First-principles data

According to r2SCAN+U, monoclinic Sr2Ni(BO3)2 [C2/m] has a hole mass (along b) of 1.2 m_e, a hole mass (along a) of 4.2 m_e and a hole mass (normal to the ab plane) of 26 m_e. According to r²SCAN, A-type Sm2O3 has a hole mass (in the ab plane) of 2.2 m_e and a hole mass (along c) of 0.94 m_e. At the r2SCAN+rVV10 level, triclinic C18H14N4 [P-1] shows a hole mass (at 12° from a) of 0.95 m_e, a hole mass (at 19° from [1−10]) of 4.3 m_e and a hole mass (at 17° from the normal to the ab plane) of 14 m_e. According to r2SCAN+rVV10, orthorhombic K2PtSeS [Imm2] has a hole mass (along a) of 0.81 m_e and a hole mass (along c) of 2.0 m_e. At the r²SCAN level, monoclinic La(SeO3)F [P2_1/c] shows a hole mass (along c) of 10 m_e and a hole mass (along b) of 16 m_e. According to r²SCAN, Gd2H4S [R-3m] has a hole mass (in the ab plane) of 0.19 m_e and a hole mass (along c) of 10 m_e. At the r²SCAN level, Na3ZrV2S6 [C2/m] shows a hole mass (along b) of 3.2 m_e, a hole mass (at 8° from the normal to the bc plane) of 3.9 m_e and a hole mass (at 8° from c) of 6.4 m_e. At the r²SCAN level, orthorhombic CsCuScF6 [Imma] shows a hole mass (along c) of 5.3 m_e, a hole mass (along b) of 12 m_e and a hole mass (along a) of 12 m_e. According to r²SCAN, tetragonal ScGeTaO6 [P4_2nm] has a hole mass (in the ab plane) of 1.8 m_e and a hole mass (along c) of 2.2 m_e. According to r²SCAN, triclinic BaCuO2(O2) [P-1] has a hole mass (at 33° from the normal to the bc plane) of 2.2 m_e, a hole mass (at 34° from b) of 4.4 m_e and a hole mass (at 6° from c) of 5.9 m_e. According to r2SCAN+rVV10, C16H12CdCl2N4O2 [C2/c] has a hole mass (along b) of 14 m_e and a hole mass (at 5° from the normal to the bc plane) of 15 m_e. At the r²SCAN level, monoclinic Tl3CeF7 [Cm] shows a hole mass (at 8° from c) of 1.7 m_e, a hole mass (along b) of 5.1 m_e and a hole mass (at 8° from the normal to the bc plane) of 14 m_e.